Calculated properties

r2SCAN on HSE06 geometries gives Cu incorporated on the B sublattice in c-BN (charge +1, spin 3/2, about Td symmetry, nucleus: B with 4 N at 1.55 to 1.57 Å, 4.44 Å from the atom with the most spin, mean of 12 alike) (remark: in a test radical the isotropic part was over 25% off the all-electron value) a ¹¹B Fermi contact term A_iso of -0.97 MHz and an axial part b of the boron-11 hyperfine tensor (where A∥ = a + 2b) of 0.27 MHz.